compound	system	theory	remark	theoretical centroid of the Ge s-derived gap state above the VBM [eV]	theoretical lower edge of the Ge s gap level relative to the VBM [eV]	theoretical maximum energy of the Ge s-like band in the gap above the valence band edge [eV]	occupation fraction of the Ge s-derived gap state [%]	share on Ge of the Ge s level in the gap [%]
MgZnO2 (Pmc21) with 12.5% of the Mg sites occupied by Ge (2.6×10²¹ cm⁻³)	ordered alloy, neutral dopants in a periodic supercell, undoped r2SCAN lattice parameters, without SOC	HSE06 on r2SCAN geometries	not checked against measurements; the host is distorted throughout the cell; the valence band edge is ill-defined	1.78	1.67	1.85	100	35